We ran r2SCAN+U on the samarium vanadium oxide Sm2V2O7 in Fd-3m, #227 (remark: 4f levels left out) and found that its theoretical E_g is 0.37 eV.